Crystal & Symmetry & System & Method & Quadrupole coupling eQVzz/h of ²⁷Al [MHz] & Net spin on the atom (in its Voronoi cell) [electrons] \\
\hline
α-Al2O3 & R-3c & Ga on Al's site next to La on Al's site, charge +2, spin 1, about C1 symmetry, nucleus: Al with 6 O at 1.78 to 2.24 Å, 6.63 Å from the atom with the most spin & PBEsol on HSE06 geometries & -7.57 & -0.002 \\
wurtzite aluminum nitride & - & Ru$_\text{Al}$, charge +2, spin 1/2, about Cs symmetry, nucleus: Al with 4 N at 1.85 to 2.01 Å, 3.03 Å from the atom with the most spin & r²SCAN on HSE06 geometries & 12.5 & 0.013 \\